Simulation summary

rev-vdW-DF2 gives interstitial nitrogen just below the Ni/Si-terminated (010) surface of NiSi (b shortest, c longest (b < a < c), N layer of 5.2 nm⁻², 3 per cell, least tightly bound atom in the most stable site between 2.15 and 4.3 Å below the surface, with the others still on the surface) (remark: this method missed its lab check on pure metals) an energy relative to N on the surface of 2.52 eV.